Simulation summary

Crystal & Symmetry & Method & Remark & ω$_{max}$(Γ) [cm^-1] \\
\hline
CoNi$_4$Pt & Pm & EAM (force field) & without LO-TO splitting & 302 \\
MnMo$_5$ & Cmmm & GGA-PBEsol & not the ground state; without LO-TO splitting & 269 \\
ordered Ga$_{0.6}$Al$_{0.4}$As$_{0.8}$Sb$_{0.2}$ & Cm & PET-OMat-S (machine-learned potential) & without LO-TO splitting & 345 \\
RhMgIn3 & Pm-3m & GGA-PBEsol & without LO-TO splitting & 267 \\
MnNi$_5$Zn$_6$ & Immm & SevenNet-0 (machine-learned potential) & without LO-TO splitting & 216 \\
FeAl6Ge2 & P-62m & MACE-MPA-0 (machine-learned potential) & without LO-TO splitting & 299 \\
NiO$_6$SrTaY & F-43m & SevenNet-0 (machine-learned potential) & without LO-TO splitting & 850 \\
CoFe$_3$Ni$_8$ & Cmmm & MEAM (force field) & without LO-TO splitting & 305 \\